Simulation summary

* cubic BePdV₆ (Pm3̄): r2SCAN crystal density 6.69 g/cc, energy above the lowest-energy combination of other phases 63 meV per atom, cohesive energy E_c 4.58 eV atom⁻¹, density of states at the Fermi level 1.08 per eV per atom
* HfTiS6 (P-1): rev-vdW-DF2 crystal density 4.47 g/cc, energy above the lowest-energy combination of other phases 8 meV per atom
* rhombohedral InBaLiTe₂ (R3m): r2SCAN crystal density 4.57 g/cc, energy above the lowest-energy combination of other phases 111 meV per atom, cohesive energy E_c 3.30 eV atom⁻¹
* rhombohedral Ir₃Os₂ (R3̄m): r2SCAN crystal density 22.48 g/cc, energy above the lowest-energy combination of other phases 53 meV per atom, cohesive energy E_c 7.43 eV atom⁻¹, density of states at the Fermi level 0.78 per eV per atom
* monoclinic BeP₂ (beryllium diphosphide) (P2₁/c): r2SCAN crystal density 2.41 g/cc, cohesive energy E_c 3.88 eV atom⁻¹ [expt.: BeP2 (phase not stated): density = 2.49 g/cm³]
* tetragonal Nd₂LiTe₈Se₂ (P4̄m2): vdW-DF3-opt2 crystal density 6.41 g/cc, energy above the lowest-energy combination of other phases 46 meV per atom, density of states at the Fermi level 0.33 per eV per atom
* hexagonal SnPdLi (P6₃/mmc): r2SCAN crystal density 7.43 g/cc, cohesive energy E_c 3.55 eV atom⁻¹, density of states at the Fermi level 0.302 per eV per atom
* Po2Te3 (R-3m): r2SCAN+rVV10 crystal density 7.90 g/cc, energy above the lowest-energy combination of other phases 58 meV per atom, cohesive energy E_c 2.44 eV atom⁻¹, density of states at the Fermi level 0.58 per eV per atom
* cubic Pt₆Sc₂B (Fm3̄m): PBEsol crystal density 15.69 g/cc, density of states at the Fermi level 0.93 per eV per atom
* trigonal TlLiSe (P3m1): r2SCAN+rVV10 crystal density 6.36 g/cc, energy above the lowest-energy combination of other phases 109 meV per atom, cohesive energy E_c 3.04 eV atom⁻¹
* wurtzite beryllium telluride: r2SCAN+rVV10 crystal density 5.03 g/cc, cohesive energy E_c 3.64 eV atom⁻¹ [expt.: BeTe (F-43m): cohesive energy = 661 kJ/mol (heats of formation); BeTe (zincblende, F-43m): density = 5.09 g/cm³ (calculated (X-ray) density)]
* trigonal Ta₂Ni₄O₉ (P3̄c1): r2SCAN crystal density 7.82 g/cc, energy above the lowest-energy combination of other phases 19 meV per atom, cohesive energy E_c 6.05 eV atom⁻¹
* PbTbF5 (P3m1): r2SCAN crystal density 7.23 g/cc, energy above the lowest-energy combination of other phases 116 meV per atom
* tetragonal AgBS₂ (I4̄2d): r2SCAN crystal density 4.70 g/cc, energy above the lowest-energy combination of other phases 44 meV per atom, cohesive energy E_c 4.07 eV atom⁻¹
* Ta3C2P (R3m): r2SCAN crystal density 13.17 g/cc, energy above the lowest-energy combination of other phases 46 meV per atom, cohesive energy E_c 7.84 eV atom⁻¹, density of states at the Fermi level 0.25 per eV per atom
* monoclinic Cd₃HgAs₂Br₂ (P2/m): r2SCAN+rVV10 crystal density 6.16 g/cc, cohesive energy E_c 2.18 eV atom⁻¹
* orthorhombic ZrTe₅ (zirconium pentatelluride) (Cmcm): r2SCAN+D4 crystal density 5.87 g/cc, energy above the lowest-energy combination of other phases -25 meV per atom, density of states at the Fermi level 0.02 per eV per atom [expt.: density = 6.102 g/cm³ (X-ray lattice constants)]
* alpha-Be₁₇Ti₂: r2SCAN crystal density 2.48 g/cc, energy above the lowest-energy combination of other phases -36 meV per atom, cohesive energy E_c 4.10 eV atom⁻¹, density of states at the Fermi level 0.19 per eV per atom [expt.: density = 2.46 g/cm³ (rhombohedral, X-ray density)]
* (HXe)(BO) (R3m): r2SCAN+rVV10 crystal density 2.74 g/cc, energy above the lowest-energy combination of other phases 1498 meV per atom, cohesive energy E_c 2.49 eV atom⁻¹
* orthorhombic V₇IrO₁₆ (Cmmm): r2SCAN+U crystal density 5.59 g/cc, energy above the lowest-energy combination of other phases 18 meV per atom, density of states at the Fermi level 0.09 per eV per atom
* trigonal ZnSr₄Si₇ (P3m1): r2SCAN crystal density 3.63 g/cc, energy above the lowest-energy combination of other phases 22 meV per atom, cohesive energy E_c 3.89 eV atom⁻¹, density of states at the Fermi level 0.23 per eV per atom
* cubic BiY₄Te₃ (Pm3̄m): PBEsol crystal density 6.87 g/cc, energy above the lowest-energy combination of other phases 18 meV per atom, density of states at the Fermi level 0.49 per eV per atom
* rhombohedral KNaNb₂O₆ (NKN) (R3): r2SCAN crystal density 4.50 g/cc, energy above the lowest-energy combination of other phases 14 meV per atom, cohesive energy E_c 5.93 eV atom⁻¹ [expt.: K0.5Na0.5NbO3 (alloy, monoclinic perovskite): density = 4.54 g/cm³ (ceramic, X-ray density, X-ray diffraction)]
* Sr6YAl(BO3)6 (R-3): r2SCAN crystal density 4.25 g/cc, energy above the lowest-energy combination of other phases -20 meV per atom, cohesive energy E_c 6.49 eV atom⁻¹